Calculated properties

Calculations on a Sb atom (in C6H18ClSb2Si2; bonded to 2 Si and Sb) of the adsorbed product of the step O-SbCl2* + Sb(SiMe3)3 → O-SbCl(Sb(SiMe3)2)* + SiMe3Cl (earlier: SbCl3 binds at O-H and loses Cl as HCl) on α-cristobalite SiO2(101) with 4.9 single silanols per nm² (coverage 0.61 per nm²) with r2SCAN ΔSCF on r2SCAN+rVV10 geometries (remark: not checked against measurements; the product may have lower forms) yield an initial-state part of the Sb 3d5/2 shift (relative to Sb bonded to 3 Si in gaseous Sb(SiMe3)3) of 1.04 eV.